DD-r²SCANH with spin-orbit coupling gives TeO$_2$ (P2$_1$2$_1$2$_1$) an excess of the smallest direct bandgap over the fundamental bandgap at the DD-r2SCANH level of 0.07 eV.
DD-r²SCANH with spin-orbit coupling predicts that CdAg$_2$GeO$_4$ (Pmn2$_1$) has an excess of the smallest direct bandgap over the fundamental bandgap at the DD-r2SCANH level of 0.03 eV.
DD-r²SCANH predicts that NaBF$_4$ (I4$_1$/a) has an excess of the smallest direct bandgap over the fundamental bandgap at the DD-r2SCANH level of 0.12 eV.
DD-r²SCANH with spin-orbit coupling predicts that KIO$_3$ (Pna2$_1$) has an excess of the smallest direct bandgap over the fundamental bandgap at the DD-r2SCANH level of 0.00 eV.
DD-r²SCANH with spin-orbit coupling gives Tl$_4$BSe$_3$Cl (R3m) an excess of the smallest direct bandgap over the fundamental bandgap at the DD-r2SCANH level of 0.37 eV.
DD-r²SCANH with spin-orbit coupling predicts that 3R-GaAgO$_2$ has an excess of the smallest direct bandgap over the fundamental bandgap at the DD-r2SCANH level of 1.38 eV.
DD-r²SCANH predicts that P4S5 (P21/m) has an excess of the smallest direct bandgap over the fundamental bandgap at the DD-r2SCANH level of 0.00 eV.
DD-r²SCANH with spin-orbit coupling predicts that RbNaS (P4/nmm) has an excess of the smallest direct bandgap over the fundamental bandgap at the DD-r2SCANH level of 0.08 eV.
DD-r²SCANH with spin-orbit coupling gives Sn$_2$Rb$_2$O$_3$ (R$\bar{3}$m) an excess of the smallest direct bandgap over the fundamental bandgap at the DD-r2SCANH level of 0.00 eV.
DD-r²SCANH with spin-orbit coupling predicts that MgLa$_2$O$_4$ (P4$_2$/ncm) has an excess of the smallest direct bandgap over the fundamental bandgap at the DD-r2SCANH level of 0.00 eV.
DD-r²SCANH with spin-orbit coupling predicts that HfSrTl$_2$S$_4$ (C2/c) has an excess of the smallest direct bandgap over the fundamental bandgap at the DD-r2SCANH level of 0.37 eV.
DD-r²SCANH with spin-orbit coupling predicts that LiSbSi$_2$O$_6$ (C2/c) has an excess of the smallest direct bandgap over the fundamental bandgap at the DD-r2SCANH level of 0.00 eV.